Calculations on Pb2Hg2TmNa3 [R-3m] with r2SCAN meta-GGA yield an E_f of -0.32 eV/atom.
Calculations on cubic perovskite WSrO3 with DFT (PBEsol) yield a volume per atom of 12.4 Å³ per atom.
Experimentally, SrF2 (Pnma) has a refractive index of 1.482 (PbCl2 type, at 589 nm). With r2SCAN, of the electrons alone, at long wavelengths, we obtain for cotunnite SrF2 a refractive index n of 1.520 and an optical birefringence of 0.004.
Calculations on PtK2I4 [P4/mmm] with r2SCAN meta-GGA yield a ρ_calc of 4.35 g/cc, a formation energy ΔEcp relative to the most competing phases of 25 meV atom⁻¹ and an energy of cohesion of 2.82 eV/atom.
With DFT (PBEsol), we obtain for AcLuS3 [Pnma] a ρ_calc of 7.21 g/cc.
With r2SCAN meta-GGA, we obtain for PtNa2H4 [I4/mmm] a ρ_calc of 4.53 g/cc, a formation energy ΔEcp relative to the most competing phases of -31 meV atom⁻¹ and an energy of cohesion of 2.90 eV/atom.
With r2SCAN meta-GGA, we obtain for BiLi3BrCl5 [P1] a calculated minimum direct band gap of 4.24 eV.
Calculations on FeLi2F5 [Cm] with r2SCAN+U yield an E_f of -2.87 eV/atom.
With r2SCAN meta-GGA, we obtain for AlBeNaN2 [P2/m] a ρ_calc of 2.85 g/cc, a formation energy ΔEcp relative to the most competing phases of 29 meV atom⁻¹ and an energy of cohesion of 4.68 eV/atom.
Calculations on NaTaB2O6 [P-3] with HSE06 hybrid DFT yield a calculated band-gap energy of 4.64 eV.
With r2SCAN meta-GGA, we obtain for NbTiB4 [Immm] a net magnetic moment μ of 0.00 μB per atom.
With r2SCAN with spin-orbit coupling, we obtain for RhBaCsH6 [F-43m] a r²SCAN valence-band split-off gap Δso of 0.168 eV, a r2SCAN spin splitting at the valence band maximum of 0.000 meV, a valence-band-edge Rashba constant calculated with r²SCAN of 0.00 eV Å, a r²SCAN spin-splitting energy ΔE at the CBM of 0.000 meV and a r2SCAN Rashba coefficient αR at the CBM of 0.01 eV Å.